Simulation summary

Formula & Symmetry & System & Functional & Remark & ΔH_f [eV per atom] & expt. \\
\hline
Ba3SnS4 & P4/mmm & - & PET-OMat-S (machine-learned potential) & - & -1.64 & - \\
tin(II) selenide & No. 186 & - & LDA & - & -0.26 & SnSe (Pnma): formation enthalpy = -88.7 kJ/mol (298.15 K) \\
MoCoGe & Pnma & - & SevenNet-l3i5 (machine-learned potential) & - & -0.25 & - \\
GaCr2BaO8 & No. 147 & FM & r2SCAN & - & -2.16 & - \\
Tl2LaAcTe3Se & No. 8 & Cm configuration, 50% heteroatomic pairs & PBEsol & - & -1.14 & - \\
GaV2Ge & No. 194 & - & r2SCAN & - & 0.08 & - \\
Cr5Se4 & No. 87 & - & LDA & doubtful: it includes the strain energy of another functional's geometry & -0.23 & - \\
Ge9C & No. 82 & - & LAK & doubtful: it includes the strain energy of another functional's geometry & 0.20 & - \\
TiHf2Te6 & No. 12 & - & SOGGA & doubtful: it includes the strain energy of another functional's geometry & -0.72 & - \\
Sn3HfO8 & No. 12 & - & revTPSS & doubtful: it includes the strain energy of another functional's geometry & -2.22 & - \\
Sb2Ga2STe5 & Cm & - & PBEsol & - & -0.09 & - \\
BaCo2Ga2 & I4/mmm & - & PBEsol & - & -0.16 & - \\
Cu8Ag & No. 148 & - & PET-OMat-S (machine-learned potential) & - & 0.05 & - \\
ScLaCd6 & No. 123 & - & PBEsol & - & -0.27 & - \\
carbon dioxide & No. 62 & optimized starting from the Pna2_1 phase & SCAN+rVV10 & - & -1.36 & - \\
NbCaB4 & No. 191 & - & LDA & - & -0.62 & - \\